crystal & space group & case & theory & result \\
\hline
YSc$_{2}$InN$_{4}$ & Pmmm & neutral native N interstitial, pure-element reservoirs, 32-atom supercell & r²SCAN & defect formation enthalpy ΔH$_{f}$ 2.35 eV \\
In$_{6}$Al$_{3}$GaP$_{4}$As$_{6}$ & Pm & - & MACE-MPA-0 (machine-learned potential) & G$_{VRH}$ 27.03 GPa; polycrystalline Young's modulus (Hill) 71.15 GPa; maximum phonon frequency at Γ (simulation cell) 353.7 cm-1; enthalpy of mixing ΔH$_{mix}$ from the R3m end members In$_{3}$Ga$_{2}$P$_{2}$As$_{3}$ and In$_{3}$Al$_{2}$P$_{2}$As$_{3}$ -2.305 meV atom⁻¹; ν$_{H}$ 0.316; empirical Vickers hardness estimate 4.082 GPa \\